DFT results

According to PW91, the ordered In₀.₅Ga₀.₅Bi(001) surface (P4₂/nmc, no. 137) (14.8 Å film) has a work function of 4.22 eV.
At the GGA-PBEsol level, a (001) film of Co2CuAl (about 8 Å thick (on the ordered crystal's own axes), with Ti for the outermost Al) shows a work function of 4.62 eV.
At the GGA-PBEsol level, the (0001) surface of V3S4 (P63/m) (8.0 Å film) shows a work function of 4.71 eV.
According to GGA-PBE, the ordered IrGe₀.₅Si₀.₅(100) surface (P2₁, no. 4) (9.7 Å film) has a work function of 4.63 eV.
According to DFT-LDA, the K₂Sn₂CTe(112̄0) surface (P3m1, no. 156) (5.7 Å film) has a work function of 1.89 eV.
At the GGA-PBEsol level, a neutral magnesium monovacancy in a sheet of MgI₂ (36-atom cell) shows a work function of 6.33 eV.
At the GGA-PBEsol level, a (001) film of Ni2Cu3 (about 12 Å thick ({110} on the underlying cubic axes), with Rh for the outermost Cu) shows a work function of 5.10 eV.
According to GGA-PBE, a (101̄0) surface slab of LiAuSn (about 8 Å thick, with Mg for the outermost Sn) has a work function of 3.98 eV.
According to GGA-PBEsol, the β-Nb₂N(101̄0) surface (9.1 Å film) has a work function of 3.85 eV.
According to DFT-LDA, the AlCu(112̄0) surface (P6̄m2, no. 187) (8.3 Å film) has a work function of 4.33 eV.
At the optB86b-vdW level, the (111) surface of L12 TiZn3 (Pm-3m) (8.9 Å film) shows a work function of 4.23 eV.
According to DFT-LDA, the PtNiGeSi(010) surface (Pmc2₁, no. 26) (11.8 Å film) has a work function of 4.89 eV.
According to GGA-PBEsol, the (110) surface of Ru2CoSn (Fm-3m) (6.5 Å film) has a work function of 4.67 eV.
According to GGA-PBEsol, the PdCd₃(111) surface (Pm3̄m, no. 221) (4.8 Å film) has a work function of 4.31 eV.
At the GGA-PBE level, the PbBi(110) surface (P4/mmm, no. 123) (12.5 Å film) shows a work function of 3.84 eV.
At the RPBE level, the YNi₂B₂C(100) surface (I4/mmm, no. 139) (3.5 Å film) shows a work function of 3.82 eV.
According to GGA-PBEsol, the B2 AuMg(110) surface (Pm3̄m, no. 221) (9.2 Å film) has a work function of 4.07 eV.
According to GGA-PBEsol, the D022 VAl₃(100) surface (I4/mmm, no. 139) (9.4 Å film) has a work function of 4.47 eV.
According to GGA-PBEsol, the In₂AlP₂Sb(010) surface (Imm2, no. 44) (6.3 Å film) has a work function of 4.64 eV.
At the GGA-PBEsol level, the ordered PdGe₀.₅Si₀.₅(100) surface (Pmn2₁, no. 31) (3.4 Å film) shows a work function of 4.96 eV.
According to GGA-PBE, the TiGeSi(100) surface (Fdd2, no. 43) (3.7 Å film) has a work function of 3.91 eV.
At the r2SCAN+rVV10 level, a free-standing 2D crystal of GeSb₂Se₄ (R3m, no. 160) (2 layers) (remark: doubtful) shows a work function of 4.53 eV.
According to revPBE, the (100) surface of Fe4Ni (C2/m) (11.5 Å film) has a work function of 3.63 eV.
According to GGA-PBE, the Pb₂CGe(112̄0) surface (R3m, no. 160) (8.1 Å film) (remark: doubtful: the cells may differ in a second way, such as a distortion that only some of them made, so their differences needn't come from the stated change) has a work function of 3.80 eV.